crystal & symmetry & theory & remark & energy of mixing ΔE$_{mix}$ (reference states: KNaCd$_{2}$BiSb and KNaZn$_{2}$BiSb, both in space group P3m1) [meV atom⁻¹] \\
\hline
KNaZnCdBiSb & Cm & DFT (LDA) & doubtful: it includes the strain energy of another functional's geometry & 16.32 \\